DFT results

r2SCAN ΔSCF on r2SCAN+rVV10 geometries run on bare Cu(111), surface Cu atom (bonded to 9 Cu, and to B and Cl of the adsorbate; 0.1 Å above the adsorbate-free surface's top heavy atom; one of 3 alike) beside intact adsorbed BCl3, coverage 1.14 per nm² (remark: its lab check passed, but had no case like this) finished: Cu 2p3/2 core-level binding energy (CLBE, Fermi-level reference, aligned to one measured peak) = 932.79 eV, binding energy offset of the copper 2p3/2 photoemission peak from the substrate's own peak = -0.01 eV, Cu 2p3/2 core-level shift excluding final-state screening, relative to the same line of the substrate = 0.03 eV, screening component of the substrate-referenced copper 2p3/2 binding-energy shift = -0.04 eV